DFT results

gaseous WCl4(OEt), name: tetrachloro(ethoxo)tungsten by ωB97M-V//ωB97X-D3(BJ) (remark: not checked against measurements) => adiabatic IP 8.14 eV
amorphous In-Ga-Zn-O (In:Ga:Zn = 5:1:6), Zn atom (bonded to 4 O; 3.30 Å from the defect) at an O vacancy (charge 0; the missing O was bonded to 3 In and 1 Zn; nearest metals In at 1.5 Å, Zn at 1.8 Å, In at 2.3 Å, In at 2.9 Å and Zn at 3.3 Å) by LAK on r²SCAN geometries (remark: such values missed their lab check; a learned potential made the glass) => electric quadrupole interaction constant C_Q(⁶⁷Zn) 18.8 MHz
gas-phase reaction MoOCl4 + Si(OH)(CH3)(OSiH3)2 → MoO(OSi(CH3)(OSiH3)2)Cl3 + HCl, second reactant: a molecular model of a silanol beside a methyl; surface modeled: a low-k organosilicate by PW6B95-D3(BJ)//ωB97X-D3(BJ) (remark: not checked against measurements) => Δ‡H at 298 K (singlet PES, referenced to separated reactants) -8.0 kJ mol⁻¹
gaseous Al(OiPr), name: isopropoxoaluminium by B2GP-PLYP-D3(BJ)//ωB97X-D3(BJ) (remark: not checked against measurements) => ionization energy without geometry relaxation 8.60 eV, adiabatic IP 8.45 eV
hydroxylated α-Al2O3(0001), with 15.3 bridging OH per nm², O atom (in C4H10AlO; bonded to C and Al; accepting an H bond from O) of the adsorbed product of the step O-H* + AlMe2(OiPr) → O-AlMe(OiPr)* + CH4, coverage 0.73 per nm² by r²SCAN on r²SCAN+rVV10 geometries (remark: the product may have lower forms) => ground-state QTAIM charge of O -1.38 e, O Bader charge (core-hole state, incl. hole charge) -0.78 e, extra electrons in the adsorbate's Bader volumes with the core hole relative to the ground state (overestimate of charge transfer) 0.12
amorphous In-Ga-Zn-O (In:Ga:Zn = 4:1:1), In atom (bonded to 5 O; 3.34 Å from the defect) at interstitial H (charge -1; as H on metal; nearest metals Zn at 1.7 Å, Ga at 1.7 Å, Zn at 2.3 Å, Zn at 2.7 Å and Ga at 3.1 Å) by LAK on r²SCAN geometries (remark: such values missed their lab check, which had only other elements; a learned potential made the glass; usually not the lowest form at this charge) => indium-115 quadrupolar coupling C_Q -209 MHz
amorphous InGaZnO4 of low density (4.75 g/cm³), Ga atom (bonded to 4 O; 3.38 Å from the defect) at an O vacancy holding one H (charge +1; as H on metal; the missing O was bonded to 1 In, 1 Ga and 1 Zn; nearest metals In at 2.0 Å, Zn at 2.0 Å, Ga at 3.4 Å, In at 3.6 Å and Zn at 4.1 Å) by r²SCAN (remark: such values missed their lab check; a learned potential made the glass) => C_Q (e²qQ/h) of ⁷¹Ga -26.0 MHz, η (EFG) 0.83
O-substituted RuAl(100) (Al-terminated, one Al → O, site depth 5.8 Å), O displaced from the lattice site after relaxation by r²SCAN+rVV10 on rescaled rev-vdW-DF2 geometries (remark: the same calculation in rev-vdW-DF2 missed its lab check on pure metals) => formation energy of substitutional O on the Al site relative to H2O(g) − H2(g) and Al(s) 4.98 eV